Computed values

When perovskite ZnKF3 (Pm-3m) is calculated with PET-MAD-S 1.6 (machine-learned potential), the energy of formation is -2.86 eV per atom.
When CsInF2Cl2 (P4/mmm) is calculated with HSE, the energy of formation is -2.19 eV per atom.
We ran optB88-vdW on SnGeSe4 (C2/m) and found that its energy of formation is -0.19 eV per atom.
We ran PBEsol+D3(BJ) on Pb3SiO8 (Immm) (remark: doubtful: it includes the strain energy of another functional's geometry) and found that its energy of formation is -1.22 eV per atom.
We ran DFT-LDA on In2Cu3Sc2 (R-3m) (remark: doubtful: it includes the strain energy of another functional's geometry) and found that its energy of formation is -0.15 eV per atom.
When LaTaN2O (Fmm2) is calculated with HSE, the energy of formation is -2.05 eV per atom.
We ran r²SCAN+rVV10 on CoAuTe2 (P6_3/mmc) (remark: doubtful: it includes the strain energy of another functional's geometry) and found that its energy of formation is -0.06 eV per atom.
We ran GGA-PBEsol on MgGa2Te4 (P-42m) and found that its energy of formation is -0.41 eV per atom.
We ran LAK on BiIn2LiS2 (I-4m2) (remark: doubtful: it includes the strain energy of another functional's geometry) and found that its energy of formation is -0.75 eV per atom.
We ran GGA-PBEsol on ZnCsRbO2 (I4mm) and found that its energy of formation is -1.29 eV per atom.
We ran DFT-LDA on HgNa2Br3Cl (Amm2) and found that its energy of formation is -1.42 eV per atom.
We ran r²SCAN+rVV10 on WMo3Se4Te4 (P3m1) and found that its energy of formation is -0.46 eV per atom.